Computed values

La2ScAlO6 (P4/mmm, tetragonal) by GGA-PBE (remark: doubtful: it includes the strain energy of another functional's geometry) => formation energy per atom -3.28 eV per atom
hexagonal WO3 (P6/mmm, hexagonal), +0.8% uniaxial strain along [0001] by HSE06@PBE => calculated minimum vertical band gap 2.977 eV [lab value: unstrained WO3 (P21/c): smallest direct gap = 3.5 eV (direct optical gap, photoelectrochemical)]